DFT results

When CdZn3O4 (space group P3m1) is calculated with r2SCAN, averaged at 300 K, over all directions, the mean hole effective mass mh* is 2.55 m_e.
When Sc3GaO6 (space group R-3) is calculated with r2SCAN+rVV10, averaged at 300 K, the mean hole effective mass mh* is 3.48 m_e.